SevenNet-l3i5+D3(BJ) (machine-learned potential) gives C$_4$H$_{12}$Br$_4$FeN (F$\bar{4}$3m) (remark: without LO-TO splitting) a highest optical phonon frequency at Γ of 3101 cm^-1. SevenNet-0 (machine-learned potential) predicts that Pt$_2$CuAl$_4$ (R$\bar{3}$m) (remark: without LO-TO splitting) has a highest optical phonon frequency at Γ of 277 cm^-1. PET-OMat-S (machine-learned potential) gives Rh2CoSe6 (C2/m) (remark: without LO-TO splitting) a highest optical phonon frequency at Γ of 263 cm^-1. SevenNet-l3i5 (machine-learned potential) gives PbNi2F6 (P-31m) (remark: without LO-TO splitting) a highest optical phonon frequency at Γ of 445 cm^-1. rev-vdW-DF2 gives SrAg$_2$Te$_2$ (I4/mmm) (remark: without LO-TO splitting) a highest optical phonon frequency at Γ of 128 cm^-1. PET-OMAD-S (machine-learned potential) gives Zr$_2$N$_2$Te (P$\bar{3}$m1) (remark: without LO-TO splitting) a highest optical phonon frequency at Γ of 543 cm^-1. r2SCAN+D3(BJ) gives C$_{10}$H$_4$N$_2$S$_2$ (P$\bar{1}$) (under 4 GPa pressure) (remark: without LO-TO splitting) a highest optical phonon frequency at Γ of 3250 cm^-1. rVV10 gives C$_{12}$H$_{32}$N$_2$Se$_9$ (C2) (remark: without LO-TO splitting) a highest optical phonon frequency at Γ of 3202 cm^-1.